cadmium zinc telluride (Cd₂Zn₃Te₅) (Cm), neutral interstitial H atom (Hᵢ), calculated in a cell of 30 atoms by DFT-PBEsol -> net spin moment of the cell 1 μB
cobalt chromium iron oxide (CoCrFeO₄) (Imma), neutral vacant O site (VO) (next to 1 Co, 2 Cr and 1 Fe), calculated in a cell of 28 atoms by HISS (remark: not the ground state; doubtful: the run may have ended in a false, metastable or unconverged electronic or spin state) -> net spin moment of the cell 42 μB